Q: What does DFT-PBEsol give for MgCd3SeTe3 (R3m)?
A: The E_form is -0.6 eV/atom.

Task: estimate the DFT (LDA) result for ScIn2AlN4 (R-3m) (remark: doubtful: it includes the strain energy of another functional's geometry).
Answer: E_form -0.9 eV/atom

Q: What does optB86b-vdW give for Li2CaThTe4 (P2/m) (remark: doubtful: it includes the strain energy of another functional's geometry)?
A: The E_form is -1.3 eV/atom.

Task: estimate the DFT (LDA) result for Ba2AlTaO6 (Fm-3m).
Answer: E_form -3.6 eV/atom

Q: What does DFT-HSE06 give for VCr₃ (Fm3̄m, no. 225) (remark: doubtful: it includes the strain energy of another functional's geometry)?
A: The E_form is 0.7 eV/atom.

Q: What does DFT-HSE06 give for HfTi₂Zn₃ (P3̄m1, no. 164) (remark: doubtful: it includes the strain energy of another functional's geometry)?
A: The E_form is -0.2 eV/atom.

Q: What does optB86b-vdW give for In3GaAlSb5 (R3m) (remark: doubtful: it includes the strain energy of another functional's geometry)?
A: The E_form is -0.1 eV/atom.

Q: What does GAM give for KAlS₂ (P4̄m2, no. 115)?
A: The E_form is -0.8 eV/atom.

Task: estimate the DFT-PBEsol result for Cr₅Pb (Cmmm, no. 65) (remark: doubtful).
Answer: E_form 0.5 eV/atom

Q: What does DFT (LDA) give for CsKGeCl₆ (F4̄3m, no. 216) (remark: doubtful: it includes the strain energy of another functional's geometry)?
A: The E_form is -1.6 eV/atom.

Q: What does mBEEF give for ZrSn2CuN (P4/mmm)?
A: The E_form is 0.1 eV/atom.

Q: What does PET-OMAD-S (machine-learned potential) give for LiAgIn2Te4 (I-4)?
A: The E_form is -0.4 eV/atom.